Simulation summary

[HSEsol] chalcopyrite MgSiP2 (I-42d) (remark: without LO-TO splitting): top optical phonon = 501 cm⁻¹
[r2SCANh] Na3B3As2O9 (P21/c) (remark: without LO-TO splitting): top optical phonon = 1556 cm⁻¹
[PBE0] PbTaF7 (P21/m) (remark: without LO-TO splitting): top optical phonon = 662 cm⁻¹
[r2SCANh] AgZn2InTe4 (I-42m) (remark: without LO-TO splitting): top optical phonon = 179 cm⁻¹